[HSE06] B-Ta2O5, interstitial tungsten atom, Δμi = 0 for all elements, relative to the elemental phases (remark: a lower state may be missing; an unsure finite-size correction; a hybrid suits this metal reservoir poorly; not checked against measurements): formation energy for EF in the middle of the band gap = -1.91 eV, favoured charge state with the Fermi energy at the middle of the band gap = 6 e, formation energy (charge +6, Fermi level at VBM) = -16.19 eV
[HSE06] rutile (TiO2), interstitial aluminum atom, Δμi = 0 for all elements, relative to the elemental phases (remark: a lower state may be missing; not checked against measurements): formation energy for EF in the middle of the band gap = -6.13 eV, favoured charge state with the Fermi energy at the middle of the band gap = 3 e, formation energy (charge +3, Fermi level at VBM) = -11.25 eV, formation energy (charge +2, Fermi level at VBM) = -8.11 eV
[r²SCAN with HSE06 band edges] cubic BN, interstitial iron atom, Δμi = 0 for all elements, relative to the elemental phases (remark: a lower state may be missing; not checked against measurements): formation energy for EF in the middle of the band gap = 12.96 eV, favoured charge state with the Fermi energy at the middle of the band gap = 1 e
[r²SCAN with HSE06 band edges] tetragonal rutile SnO2, interstitial potassium atom, Δμi = 0 for all elements, relative to the elemental phases (remark: a lower state may be missing; not checked against measurements): formation energy for EF in the middle of the band gap = 2.92 eV, favoured charge state with the Fermi energy at the middle of the band gap = 1 e
[rev-vdW-DF2 with HSE06 band edges] Ge, interstitial arsenic atom, Δμi = 0 for all elements, relative to the elemental phases (remark: an unsure finite-size correction; a lower state may be missing; not checked against measurements): formation energy for EF in the middle of the band gap = 3.39 eV, favoured charge state with the Fermi energy at the middle of the band gap = 1 e
[r²SCAN with HSE06 band edges] ceria (CeO2) (space group Fm-3m), interstitial Cr, with the pure elements as reservoirs (remark: a lower state may be missing; not checked against measurements): formation energy for EF in the middle of the band gap = -0.86 eV, favoured charge state with the Fermi energy at the middle of the band gap = 3 e
[HSE06] cuprite Cu2O, interstitial chlorine atom, Δμi = 0 for all elements, relative to the elemental phases (remark: a lower state may be missing; not checked against measurements): formation energy for EF in the middle of the band gap = 1.70 eV, favoured charge state with the Fermi energy at the middle of the band gap = -1 e, formation energy (charge 0, Fermi level at VBM) = 1.77 eV, formation energy (charge -1, Fermi level at VBM) = 2.72 eV
[HSE06] tungstenite (WS2) (space group P6_3/mmc, no. 194), interstitial zinc atom, Δμi = 0 for all elements, relative to the elemental phases (remark: a lower state may be missing; not checked against measurements): formation energy for EF in the middle of the band gap = 2.21 eV, favoured charge state with the Fermi energy at the middle of the band gap = 1 e, formation energy (charge +2, Fermi level at VBM) = 0.87 eV, formation energy (charge +1, Fermi level at VBM) = 1.41 eV, formation energy (charge 0, Fermi level at VBM) = 2.33 eV
[HSE06] GeSi3 (space group P-4m2, no. 115), interstitial carbon atom, atomically ordered alloy, each species in equilibrium with its pure elemental phase (remark: a lower state may be missing; not checked against measurements): formation energy for EF in the middle of the band gap = 3.54 eV, favoured charge state with the Fermi energy at the middle of the band gap = 0.00 e, formation energy (charge +1, Fermi level at VBM) = 3.37 eV, formation energy (charge 0, Fermi level at VBM) = 3.54 eV, formation energy (charge -1, Fermi level at VBM) = 4.45 eV
[r²SCAN with HSE06 band edges] 4H-SiC (space group P63mc), F on C's site, on the 2b site with 4 Si neighbours at a mean 1.88 Å, with the pure elements as reservoirs (remark: not checked against measurements): formation energy for EF in the middle of the band gap = 1.16 eV, favoured charge state with the Fermi energy at the middle of the band gap = 1 e
[HSE06] zinc-blende CdS (space group F-43m), Ag on Cd's site, with the pure elements as reservoirs (remark: a lower state may be missing; not checked against measurements): formation energy for EF in the middle of the band gap = 2.03 eV, favoured charge state with the Fermi energy at the middle of the band gap = -1 e, formation energy (charge 0, Fermi level at VBM) = 2.53 eV, formation energy (charge -1, Fermi level at VBM) = 3.08 eV
[HSE06] ZrO2 (space group P4_2/nmc, no. 137), silver on the zirconium site, Δμi = 0 for all elements, relative to the elemental phases (remark: a hybrid suits this metal reservoir poorly; not checked against measurements): formation energy for EF in the middle of the band gap = 10.88 eV, favoured charge state with the Fermi energy at the middle of the band gap = -3 e, formation energy (charge +1, Fermi level at VBM) = 12.91 eV, formation energy (charge 0, Fermi level at VBM) = 14.10 eV, formation energy (charge -1, Fermi level at VBM) = 15.32 eV, formation energy (charge -2, Fermi level at VBM) = 17.08 eV
[rev-vdW-DF2 with HSE06 band edges] alpha-quartz SiO2, lead on the silicon site, Δμi = 0 for all elements, relative to the elemental phases (remark: not converged with the cell's size; not checked against measurements): formation energy for EF in the middle of the band gap = 7.52 eV, favoured charge state with the Fermi energy at the middle of the band gap = 0.00 e
[rev-vdW-DF2 with HSE06 band edges] polar orthorhombic HfO2 (space group Pca2_1, no. 29), boron on the hafnium site, Δμi = 0 for all elements, relative to the elemental phases (remark: not checked against measurements): formation energy for EF in the middle of the band gap = 5.27 eV, favoured charge state with the Fermi energy at the middle of the band gap = -1 e
[HSE06] Si2ON2 (space group Cmc21), Au on Si's site, with the pure elements as reservoirs (remark: not checked against measurements): formation energy for EF in the middle of the band gap = 9.75 eV, favoured charge state with the Fermi energy at the middle of the band gap = -2 e, formation energy (charge +1, Fermi level at VBM) = 10.96 eV, formation energy (charge 0, Fermi level at VBM) = 11.34 eV, formation energy (charge -1, Fermi level at VBM) = 13.12 eV, formation energy (charge -2, Fermi level at VBM) = 16.35 eV
[r²SCAN with HSE06 band edges] rutile MgF2 (space group P42/mnm), O on F's site, with the pure elements as reservoirs (remark: not checked against measurements): formation energy for EF in the middle of the band gap = 3.95 eV, favoured charge state with the Fermi energy at the middle of the band gap = 0.00 e